Computed values

formula  space group  system  functional  remark  electron effective mass [m_e]
rhombohedral Zn3Be2S5  R3m  under 10 GPa  r²SCAN  -  0.40
rhombohedral TaAu3S3Te  R3m  -  LDA  -  0.23
rhombohedral SrSiF6  R-3  -  GGA-PBEsol  -  0.61
orthorhombic Zn3CdS3Se  Amm2  -  GGA-PBEsol  -  0.13
C32H30O8S2  P-1  at 2 GPa  r2SCAN+D3(BJ)  doubtful  3.67
monoclinic Pb2LiNaS3  Cm  -  GGA-PBEsol  -  0.40
rhombohedral Al5Ga2P7  R3m  -  r²SCAN  -  0.35
Zr2S3Se  -  2D sheet  GGA-PBEsol  -  0.41
C12H12CrO6  R3  at 1 GPa  r2SCAN+rVV10  doubtful: the result may have an error that comes from the set-up or the analysis  4.38
Be2ZnHg5S8  C2  -  GGA-PBEsol  -  0.10
trigonal NaCsFrSb  P-3m1  -  r²SCAN  -  0.16
HP1-SiS2  -  shear strain of +1.2% between the [010] and [100] directions  r2SCAN+D3(BJ)  -  0.56
cubic RuLaSrBaO6  F-43m  -  HSE06  not the ground state  0.72
Sc3InN4  C2/c  -  rev-vdW-DF2  -  0.41
Zn2Ga3AlO8  R-3m  +3.6% shear strain between [1-100] and [0001]  LDA  -  0.27
tetragonal Cd5OTe4  I-4m2  -1.2% uniaxial deformation along [001]  r²SCAN  -  0.08
monoclinic ZrHfGe2O8  C2/m  -  revTPSS  -  0.35
AcInOSe2  P4/nmm  on the lattice of AcInOS2  HSE06  -  1.03
Pb3MgS4  P4/mmm  +2% biaxial strain in the (001) plane  optB86b-vdW  -  0.17
M'-TaLuO4  -  -  SCAN  -  1.97
triclinic C18H15IF3NO  P1  -  LDA  doubtful  2.40
monoclinic Au2N2C2SO  Pm  fixed Ag2N2C2SO cell  r2SCAN+D3(BJ)  -  0.75
orthorhombic BaCsI3  Cmcm  -  GGA-PBEsol  -  0.67
Cs3RbS2  P-4m2  -  HSE06  -  0.36